First-principles data

formula & case & method & remark & ⁷¹Ga quadrupole coupling constant (C_Q) [MHz] \\
\hline
amorphous InGaZnO4 generated with a cooling rate of 270 K/ps & Ga atom (bonded to 4 O; 2.60 Å from the defect) at interstitial H (charge +1; as a hydroxyl; nearest metals Zn at 2.5 Å, Ga at 2.6 Å, In at 2.6 Å, Zn at 2.9 Å and In at 3.1 Å) & LAK on r2SCAN geometries & such values missed their lab check; a learned potential made the glass; the sign means little, as η is near 1 & -21.5 \\